Q: What does DFT-PBEsol give for ordered Ga$_{0.25}$Al$_{0.25}$In$_{0.5}$N (space group Pc) (remark: doubtful)?
A: The static dielectric constant is 12.

Task: estimate the DFT-PBEsol result for K2CaCdBi2 (space group P-4m2).
Answer: lowest optical phonon at the zone centre (negative if imaginary) 54.96 cm⁻¹, mean lattice thermal conductivity at 300 K 1.141 W/(m K), lattice thermal conductivity across the c axis at 300 K 1.398 W/(m K), lattice thermal conductivity along the c axis at 300 K 0.626 W/(m K) and mean lattice thermal conductivity at 300 K with a single isotope of each element 1.145 W/(m K)